Calculated properties

## tetragonal NbZrGe2O8 (I-4m2)
DFT (PBEsol) results
volume per atom: 11.5 A^3/atom

## tetragonal ZnMnNiO4 (P4322)
PBE+U results
E_form: -1.61 eV atom⁻¹

## As2TaOsO8 (I-4)
SevenNet-0 (machine-learned potential) results
volume per atom: 12.0 A^3/atom

## tetragonal LaC2 (I4/mmm), at 8 GPa
DFT (PBE) results
lowest Γ-point phonon frequency excluding acoustic modes (imaginary reported as negative): 311.5 1/cm

## PtTe2, nanosheet, biaxial strain ε∥ = +2%
revPBE results
EA: 4.04 eV

## monoclinic TaNb2VO10 (Pm)
PET-OMAD-S+D3(BJ) (machine-learned potential) results
lowest Γ-point phonon frequency excluding acoustic modes (imaginary reported as negative): -47.03 1/cm

## orthorhombic NaAlAsI (Fmmm), +1% isotropic strain within the (010) plane
HSE06@PBE results
theoretical Eg: 1.77 eV

## cubic BaMgGe (F-43m)
SevenNet-l3i5 (machine-learned potential) results
E_form: -0.38 eV atom⁻¹